First-principles data

1. amorphous Si3N4 with 4.3 NH2 and 4.3 NH per 100 Å² of surface, (1-ethyl-1,4-cyclohexadiene)(ethylbenzene)ruthenium adsorbed, A = 1.16 nm² per cell: r²SCAN+rVV10 (remark: crowded by its periodic images; one patch of a glass that a learned potential made; the slab has a lower form) shortest H–Si distance between the molecule and the surface (H in the molecule, Si in the surface) 2.91 Å, net QTAIM (Bader) charge of the adsorbed species -0.02 e